formula  functional  remark  adsorption energy relative to the free atom (negative = bound) [eV]
isolated Au atom adsorbed on 1L-WS2 at +3% biaxial strain  HSE06+D3(BJ)//r²SCAN+rVV10  the same calculation in r2SCAN+rVV10 missed its lab check on metal adatoms  -0.882
single Rh adatom on the Nb(110) surface  RPBE  the same calculation in r2SCAN+rVV10 missed its lab check on metal adatoms  -5.631
Os/InP(110) (single adatom, bare surface)  HSE06+D3(BJ)//r²SCAN+rVV10  the same calculation in r2SCAN+rVV10 missed its lab check on metal adatoms; the adatom is metastable, as it's lower once it enters or rearranges the surface  -3.532
a single Mo adatom on Al(111) under 1.5% of biaxial compression  r²SCAN+rVV10  this method missed its lab check on metal adatoms; a lower site may have been missed; functionals disagree on its spin  -2.556
Co/TaC(100) (single adatom, bare surface)  RPBE  the same calculation in r2SCAN+rVV10 missed its lab check on metal adatoms; functionals disagree on its spin  -2.680
a single Ag adatom on Co(0001) under 1.5% of biaxial tension  r²SCAN+rVV10  this method missed its lab check on metal adatoms  -2.814
single P adatom on the Pt(111) surface  RPBE  not checked against measurements  -5.208
isolated Ta adatom on single-layer hexagonal BN  rev-vdW-DF2  the same calculation in r2SCAN+rVV10 missed its lab check on metal adatoms; a closer site of lower spin may have been missed; functionals disagree on its spin  -0.692